Simulation summary

* Al2O3 on (0001)-oriented GaN, O atom (bonded to 3 Al at 1.85 to 1.89 Å; 2.8 Å from the defect's centre; 3.5 Å into the amorphous Al2O3 from the interface at the N face (000-1) of GaN) at interstitial H (charge +1; 5.3 Å into the amorphous Al2O3 from the interface at the N face (000-1) of GaN) in a stack: HSE06 ΔSCF (remark: atoms' shifts narrowly missed their lab check; one small model of the interface; the glass has partly ordered; includes a wider rearrangement of the stack) O 1s XPS peak shift toward higher binding energy from the average position inside the amorphous Al2O3 before the defect is introduced 0.70 eV
* AlAs (aluminium arsenide) (space group F-43m, no. 216), constant hydrostatic P = 4 GPa, tension ∥ [100], other σ_ij relaxed, σ and ε referenced to the state under P alone: DFT (r2SCAN) [010] lateral strain at a longitudinal tensile strain of 1% -0.3 %, [010] lateral strain at a longitudinal tensile strain of 2.5% -0.9 %, [010] lateral strain at a longitudinal tensile strain of 5% -1.7 %, [010] lateral strain at a longitudinal tensile strain of 7.5% -2.4 %, [010] lateral strain at a longitudinal tensile strain of 10% -3.1 %, [010] lateral strain at a longitudinal tensile strain of 12.5% -3.6 %
* free-standing rock-salt (Fm-3m) ZnO(100) slab with 8 cation layers, cell: 2×2, cell area: 36 Å², H2O uptake: 2 per face per cell: one-shot HSE06 on r2SCAN+rVV10 orbitals and geometries (remark: not checked against measurements; sensitive to the arrangement of H) Δ(E_vac − E_VBM) relative to the bare film (bulk VBM, mean of the two faces) -0.15 eV
* H2O(ads) → OH(ads) + H(ads) on acetylacetonate-covered Ir(211) (1.6 ligands/nm²), 1.82 nm² cell, acac: acetylacetonate: harmonic transition-state theory on optB88-vdW//rev-vdW-DF2 (remark: the same calculation in rev-vdW-DF2 missed its lab check on clean surfaces' barriers; the layer has a lower arrangement that the search missed; counts from the reactant's rearranged layer; the top may be too high, as its layer is in a higher form than the reactant's; the search may have missed a lower arrangement of the layer) log10 k_b (s⁻¹ per site, unit coverages) at 300 °C 2.3
* aqueous reaction Si(OH)3-NH2 + HF2⁻ (Si–N scission, SiN_x cluster model), extra explicit waters: 6, etchant: 1 M, mechanism: associative: ωB97M-V/SMD//B3LYP-D4 (remark: this method missed its lab check; ωB97M-V's Si-N barriers are far below those from measured etch rates) activation free energy at 25 °C (largest rise from the reactants or any earlier minimum) 23.9 kJ/mol, log10 of the Eyring rate constant per bond (s⁻¹) at 25 °C and 1 M etchant 8.6, log_10 of the per-bond second-order Eyring rate constant (M⁻¹ s⁻¹) at 25 °C in the dilute limit 8.6
* β-Si3N4(0001) (NH2: 6.0 nm⁻², NH: 6.0 nm⁻²), band of the bend of NH bonded to two Si (the higher in wavenumber of 2 such; 3 modes per cell) at the reacting site after the step N-H* + SiHCl3 → N-SiHCl2* + HCl, slab model with a cell area of 1.5 nm²: r2SCAN+rVV10 (remark: such values missed their lab check in r2SCAN+rVV10; the product may have lower forms) mean harmonic wavenumber weighted by IR intensity 1202 cm^-1, harmonic frequency ω of the deuterated analog (D for H) 1034 cm^-1
* non-crystalline In–Ga–Zn oxide with [In]:[Ga]:[Zn] = 1:4:1, O atom (bonded to 2 Ga and 1 Zn; 3.00 Å from the defect) at interstitial H (charge +1; as a hydroxyl; nearest metals Ga at 2.4 Å, Ga at 2.4 Å, Ga at 2.7 Å, In at 3.1 Å and Ga at 3.1 Å): DFT (r2SCAN) (remark: not checked against measurements; a learned potential made the glass; without the cell's charged background, about 0.2 eV higher per unit of positive charge; with the core hole its sign may differ) initial-state ΔBE(O 1s) vs. the O mean in the defect-free film 0.07 eV, initial-state O 1s core-level binding energy shift relative to the same atom in the defect-free structure -0.01 eV
* amorphous HfO2 slab bearing 6.7 OH per square nanometer of surface, band of the Hf-Cl stretch of Cl bonded to Hf (mixed with the antisymmetric Hf-O stretch of OH bonded to two Hf; 2 modes per cell) at the reacting site before the step O-HfCl3* + H2O → O-HfCl2(OH)* + HCl (earlier: HfCl4 binds at O-H and loses Cl as HCl), slab model with a cell area of 1.2 nm²: r2SCAN+rVV10 (remark: one small patch, and a learned potential made the glass) mean internuclear distance r of the bonds taking part in the stretch 2.351 Å, Cartesian interatomic force constant along the bond 13.4 eV/Å²
* As vacancy near the interface of pseudomorphic In0.5Al0.5As on In0.5Ga0.5As(001), 9.5 Å into In0.5Ga0.5As from interface 2, local environment 2 Ga + 2 In: hybrid DFT (HSE06) (remark: one site in one model; one charge is only metastable; the defect moves or rebonds away from this site; not converged with the cell's size; this method missed its lab check) energy of the -2/-3 transition level relative to the valence-band edge of In0.5Al0.5As 1.2 eV, trap depth below the In0.5Al0.5As conduction band edge, -2/-3 transition 0.13 eV
* α-cristobalite SiO2(101) with 4.9 single silanols per nm², band of the O-H stretch of weakly hydrogen-bonded OH bonded to Si (one mode per cell) at the reacting site before the step O-SiMe3* + InMe3 → O-InMe2* + SiMe4 (earlier: SiMe3(NMe2) binds at O-H and loses NMe2 as HNMe2), 1.6 nm² cell: DFT (PBEsol) (remark: not checked against measurements) infrared intensity I_⊥ (per cell, field perpendicular to the surface plane) 0.6 km/mol
* Ru(0001)-p(2×2)-O (θ = 1/4, hcp sites), In atom (in C2H6In; bonded to 2 C, and to O of the surface) of the adsorbed product of the step InMe3 → InMe2* + Me*, adsorption density 0.99 nm⁻²: r2SCAN ΔSCF on r2SCAN+rVV10 geometries (remark: not checked against measurements; the product may have lower forms) work-function-corrected In 3d5/2 core-level shift relative to In bonded to 3 C in gaseous InMe3 (adsorbate-free surface Φ added) 0.15 eV, initial-state part of the In 3d5/2 shift (relative to In bonded to 3 C in gaseous InMe3, after adding the adsorbate-free surface's work function) 2.20 eV, final-state (screening) part of the In 3d5/2 shift (relative to In bonded to 3 C in gaseous InMe3, after adding the adsorbate-free surface's work function) -2.05 eV
* monoclinic zirconium oxide (space group P2_1/c, no. 14), Al-on-Zr substitution neighboring an Al-on-Zr substitution (Al_Zr–Al_Zr), charge-state-specific ground-state geometry: DFT (r2SCAN) (remark: not checked against measurements) ΔV_rel (q = -2, E_F = E_V) -3.8 Å³, Ω_rel for q = -2 with E_F at the conduction-band minimum -4.0 Å³, formation energy shift per percent of tensile biaxial (001) strain, q = -2, at E_F = E_V 246 meV/%, linear coefficient of E_f(ε) for uniaxial stress in the [100] direction, ε > 0 in tension, charge state -2, ε_F at the VBM -38 meV/%